DFT results

compound  case  theory  shortest bond from adsorbate N to surface Pd [Å]  largest change in N-H bond length on adsorption [Å]
NH₃ on unpassivated, bare Pd(111)  associative (non-dissociative) adsorption at 0.95 nm⁻²  r2SCAN+rVV10  2.13  0.001